First-principles data

Compound, Symmetry, Case, Functional, Remark, Result
rupture by HF in an aqueous medium of the silicon-silicon bond in the SiH2(OH)-Si(SiH3)(GeH3)2 cluster used to model SiGe, -, "3 further explicit waters, etchant at 1 mol/L, associative path", PBE0-D3(BJ)/SMD//B3LYP-D4, "this method missed its lab check; in ωB97M-V/SMD it lies below a neighboring minimum, so is no barrier from that side", "TS3 free energy referenced to the free reactants (H transfer, 25 °C) 48.3 kJ mol⁻¹"
amorphous Si3N4 with surface densities of 4.3 NH2 and 4.3 NH per nm², -, "reaction N-H* + MoO2Cl2 → N-MoO2Cl* + HCl at a full inhibitor layer of benzenethiol (bound by PhSH + NH2* → C6H5S* + NH3; 3.4 per nm²), 1.16 nm² cell, gas at 10 Pa", transition-state theory on optB88-vdW//r²SCAN+rVV10, not checked against measurements; its edge-sharing tetrahedra may be unusually reactive; one patch of a glass that a learned potential made; the slab has a lower form; with estimated vibrations, "Arrhenius activation energy of the surface reaction starting from the adsorbed state at 400 °C 1.40 eV; decadic logarithm of the rate coefficient in s⁻¹ for reaction out of the adsorbed state at 400 °C 2.8; log10 of the rate constant of the reverse reaction in s⁻¹ at 400 °C 9.4; EA (Arrhenius) for volatile product desorption at 400 °C 0.33 eV; log10 of the desorption rate constant of the gaseous product in s⁻¹ at 400 °C 12.9; base-10 logarithm of the reactive sticking coefficient, 400 °C -10.1"
[InF4(H2O)2]⁻ anion in water, -, "octahedral, singlet", ωB97M-V/SMD//B3LYP-D4 with no outer waters, -, intrinsic atomic orbital (IAO) charge of the In atom 1.67 e; mean IAO charge of the coordinated fluorine atoms -0.74 e; average H2O ligand charge (IAO) 0.14 e; IAO charge on the most positive H 0.433 e
gaseous Al2Me6, -, name: trimethylaluminium dimer, ωB97M-V//ωB97X-D3(BJ), -, contribution of aluminum 3p atomic orbitals to the molecular orbital holding the excess electron in the rearranged anion 51 %; contribution of carbon 2p atomic orbitals to the molecular orbital holding the excess electron in the rearranged anion 17 %; contribution of hydrogen 1s atomic orbitals to the molecular orbital holding the excess electron in the rearranged anion 9 %; contribution of aluminum 3s atomic orbitals to the molecular orbital holding the excess electron in the rearranged anion 9 %; contribution of carbon 2s atomic orbitals to the molecular orbital holding the excess electron in the rearranged anion 5 %; share of the molecular orbital holding the rearranged anion's excess electron that falls outside the free atoms' occupied shells 10 %
adlayer of Cp on Si-terminated ZrSi2(021) (axes c < a < b), -, 0.92 nm² cell, r²SCAN+rVV10//rev-vdW-DF2, not checked against measurements, "E_f per adsorbate at 1.1 nm⁻² (average, referenced to CH4(g) and H2(g)) 5.70 eV; E_f per adsorbate at 2.2 nm⁻² (average, referenced to CH4(g) and H2(g)) 5.87 eV; E_f per adsorbate at 3.3 nm⁻² (average, referenced to CH4(g) and H2(g)) 6.19 eV; E_f per adsorbate at 4.4 nm⁻² (average, referenced to CH4(g) and H2(g)) 6.36 eV"
monoclinic (P21/c) HfO2 with Sc on 6.25% of the cation sites and Ta on 6.25% of the cation sites, -, "stress-free, one quasi-random Hf28Sc2Ta2O64 cell", r²SCAN+rVV10, not checked against measurements, orientationally averaged ε∞ 4.65
B + SiH3 dissociation channel of the isolated B(SiH3) molecule, -, -, B2GP-PLYP-D3(BJ)//ωB97X-D3(BJ), not checked against measurements; a structure keeps a stray imaginary mode, bond dissociation energy (BDE) at 0 K 2.42 eV
diamond cubic Si, Fd-3m, "Zn on Si's site next to interstitial Ni, net spin 2 μB at charge 0 and 1 μB at charge -1", r²SCAN + one-dimensional multiphonon theory with HSE06 coupling, "the spin is unsure; from an extrapolated curve; other routes probably dominate; such values missed their lab check badly, and real capture can be far faster", "direct nonradiative multiphonon electron capture cross section at room temperature, initial charge state 0 1.7e-17 cm²; direct MPE hole capture cross section at room temperature (initial charge -1) 1.8e-23 cm²"
N at the Σ5 (310)[001] symmetric tilt grain boundary in fcc Rh, -, "interstitial, 4.38 solute atoms per nm²", r2SCAN meta-GGA, -, shortest N–Rh interatomic distance 1.92 Å; net Bader charge of the N solute atom -0.90 e; dilation normal to the GB plane relative to the clean GB 0.24 Å
polar orthorhombic (Pca21) ZrO2 with Si on 6.25% of the cation sites and uncompensated vacancies on 1.56% of the O sites, -, "stress-free, one quasi-random Zr30Si2O63 cell, uniform polarization reversal with the polar and spacer layers swapping roles", r²SCAN+rVV10, -, mean anion–cation relative displacement 0.448 Å; path-averaged Z* per anion -1.98 e
baddeleyite-type HfO2, -, "Hf-site Ni, charge 0, spin 1, about C1 symmetry, nucleus: Ni with 6 O at 1.86 to 2.18 Å, part of the defect and with the most spin", r²SCAN on HSE06 geometries, the ground state is unsure, ∫(ρ↑ − ρ↓) dV over the atom's Voronoi cell 0.973 electrons
C, Fd-3m, "F on C's site, charge 0, spin 3/2, about C3v symmetry", DD-PBE0 on HSE06 geometries, a state with opposed spins is lower; not HSE06's ground state, total spin population on the C atoms 2.80 electrons; total spin population on the F atoms 0.20 electrons
amorphous Ga2O3, -, "O atom (bonded to 3 Ga; 2.91 Å from the defect) at interstitial H (charge -1; as a hydroxyl; nearest metals Ga at 2.4 Å, Ga at 2.5 Å, Ga at 2.5 Å, Ga at 2.6 Å and Ga at 2.9 Å)", r2SCAN meta-GGA, "not checked against measurements; a learned potential made the glass; metals trap two of the electrons, and in HSE06 such forms are almost never as stable as charge +1; without the cell's charged background, about 0.2 eV higher per unit of positive charge; with the core hole its sign may differ", "O 1s binding energy shift in the initial-state approximation, relative to the O mean in the pristine film 0.44 eV; initial-state O 1s core-level binding energy shift relative to the same atom in the defect-free structure -0.18 eV"
amorphous InGaZnO4, -, "In atom (bonded to 5 O and 1 H; to 6 O without the defect; 2.25 Å from the defect) at an O vacancy holding one H (charge -1; as H on metal; the missing O was bonded to 3 In and 1 Ga; nearest metals Ga at 1.5 Å, Zn at 1.9 Å, Ga at 2.2 Å, Zn at 3.2 Å and Ga at 3.3 Å)", r2SCAN meta-GGA, "such values missed their lab check, which had only other elements; a learned potential made the glass; metals trap two of the electrons, and in HSE06 such forms are almost never as stable as charge +1", ¹¹⁵In C_Q 85 MHz; quadrupolar asymmetry parameter ηQ 0.54
gas-phase electron-impact dissociative ionization SiCl(OH) + e⁻ → Cl⁺ + Si(OH) + 2e⁻, -, -, ωB97M-V//ωB97X-D3(BJ), not checked against measurements, reaction threshold energy from thermochemistry at 0 K 17.73 eV
gaseous Ga(allyl), -, -, PBE0-D3(BJ), -, permanent dipole moment 0.30 D; energy of the highest-lying occupied molecular orbital -6.05 eV; calculated HOMO–LUMO gap 4.65 eV; ZPVE 179.6 kJ mol⁻¹; standard-state entropy at 298 K 307 J/(mol K); wavenumber of the strongest IR-active mode in the harmonic approximation 844 cm⁻¹